Compound; Symmetry; Case; Method; Lowest ω_opt(Γ) (< 0 if imaginary) [cm⁻¹]
LaAsS2; Cm; -; r²SCAN; 50.56
PdSe2Br6; P-1; under 2 GPa pressure; r²SCAN+D3(BJ); 46.03
Cu2InGaS4; I-4; +1.8% shear strain between [001] and [110]; HISS; 78.52
CaMgPH; R-3m; -; HSE03; 124.3